Calculated properties

the gas-phase dissociative electron attachment e⁻ + B(CH2SiMe3)Cl2 → BCl2⁻ + CH2SiMe3 was studied in B2GP-PLYP-D3(BJ)//ωB97X-D3(BJ) (remark: not checked against measurements), where its thermochemical threshold energy at 0 K equals 3.37 eV.